surface reaction MoHCl3_ads → MoCl3_ads + H_ads on single-crystal Mo(110) by RPBE//rev-vdW-DF2 (remark: this method puts whole depositions too far uphill) => reaction energy with each species adsorbed separately 0.39 eV
β-Si3N4(0001) with mixed NH2 (6.0 per nm²) and NH (6.0 per nm²) termination, reaction N-H* + AlMe2(OiPr) → N-AlMe(OiPr)* + CH4 (first ligand exchange), 1.50 nm² surface cell by r2SCAN+rVV10 => transition-state Bader charge of the reacting N atom -1.86 e, transition-state Bader charge of the reacting H atom 0.34 e, transition-state Bader charge of the reacting Al atom 2.48 e, transition-state Bader charge of the reacting C atom -0.59 e
gas-phase ligand exchange Ru(Me-amd)2(CO)2 + AlH3 → RuH(Me-amd)(CO)2 + AlH2(Me-amd), Me-amd: N,N'-dimethylacetamidinate by r2SCAN-D4//ωB97X-D3(BJ) (remark: not checked against measurements; one step's saddle wasn't found in DFT) => singlet TS enthalpy at 298 K with respect to the isolated reactants (step 1 of 2) -93.2 kJ/mol
Ta [Im-3m], H migration by the interstitial mechanism, path: the lowest for long-range travel by DFT-r2SCAN => barrier height for migration 0.19 eV
diamond-cubic Ge, O substitutional, q = -1, S = 1/2, O displaced into an interstitial-vacancy-like configuration by DFT-r2SCAN (remark: rough, as an atom is too loosely held to be harmonic) => on-site IFC of O (softest axis) 0.5 eV/Å², on-site force constant of O along the intermediate principal axis 3.8 eV/Å², largest eigenvalue of the on-site force-constant matrix of O 26.1 eV/Å²
gas-phase reaction Ti(OMe)3(OEt) → Ti(OH)(OMe)3 + C2H4 by transition-state theory on ωB97M(2)//PBE0-D3(BJ) (remark: not checked against measurements) => log10 k∞ (s⁻¹) at 200 °C -15.6, log10 k∞ (s⁻¹) at 300 °C -10.4, log10 k∞ (s⁻¹) at 400 °C -6.8
reaction AlH3(N(CH3)3)* → AlH3* + N(CH3)3* on Al-terminated θ-CuAl2(001) precovered with 2.2 acac per nm², 1.83 nm² cell, acac: acetylacetonate by harmonic transition-state theory on RPBE//rev-vdW-DF2 (remark: the surface itself rearranges; the layer rearranges into a higher form than its reference, and a lower one may exist; the layer has a lower arrangement that the search missed; only an estimate, as no saddle converged; may be too fast, as any rise to the separated fragments isn't counted; the reactant is unbound in this method, so this means little) => lg(k_fwd/s⁻¹) at 200 °C 10.0, lg(k_fwd/s⁻¹) at 300 °C 10.7, lg(k_fwd/s⁻¹) at 400 °C 11.2
B4 ZnO, Au dopant on a Zn site, 1×10²⁰ cm⁻³ defects in the -1 charge state, Au displaced from the lattice site on relaxation, without phonon–carrier scattering by r2SCAN + T-matrix and Boltzmann transport (remark: this method missed its lab check on dopants that give free carriers; the defect's scattering is probably a little low) => lattice thermal conductivity perpendicular to the c axis at room temperature 21.8 W m-1 K-1, lattice thermal conductivity along the c axis at room temperature 26.3 W m-1 K-1
reaction Co(Cp)* → Co* + (Cp)* on Co/Si-terminated CoSi2(110) by harmonic transition-state theory on RPBE//rev-vdW-DF2 => lg(k_fwd/s⁻¹) at 200 °C 12.1, lg(k_fwd/s⁻¹) at 300 °C 12.4, lg(k_fwd/s⁻¹) at 400 °C 12.7, log10 of the backward rate constant in site⁻¹ s⁻¹ at 300 °C and unit coverages 8.8
HfZrO4 [Pc], vacancy of Hf, polar orthorhombic phase, Hf and Zr in alternate (001) planes, charge -3, spin 1/2, about C1 symmetry, nucleus: Hf with 7 O at 2.02 to 2.24 Å, 2.11 Å from the atom with the most spin by DD-PBE0 on HSE06 geometries (remark: this charge is never the stable one) => local spin population from Voronoi analysis -0.011 electrons
perovskite SrHfO3 with 2 La substituting for Sr and 1 Sr vacancy per 8 formula units, min-energy config. found, stress = 0, SG Pm, axes a_pc ≤ b_pc ≤ c_pc by DFT (LDA) (remark: the same calculation in PBEsol on the r2SCAN+rVV10 structure missed its lab check) => optical dielectric constant ε_opt (E ∥ a) 4.50, high-frequency dielectric constant along b 4.52, cc component of the high-frequency dielectric tensor ε_∞ 4.54
Ru(0001) at a terrace loading of 4.0 F/nm², etch step *RuF3 + *F → RuF4(g) (the Ru is an adatom, and takes F from the terrace), 1.01 nm² surface cell by RPBE//r2SCAN+rVV10 (remark: not checked against measurements; a higher saddle may lie on the way; a structure isn't fully relaxed; its electronic state is in doubt) => barrier height 0.61 eV, reverse activation energy from the adsorbed products 0.13 eV